Simulation summary

[PBEsol] TaAg2Al3 (P4mm): ρ0 × λ (∥ c) = 18.54 10⁻¹⁶ Ω m²
[r2SCAN] rhombohedral C2 Nb2 V1 (R-3m): ρ0 × λ (∥ c) = 11.30 10⁻¹⁶ Ω m²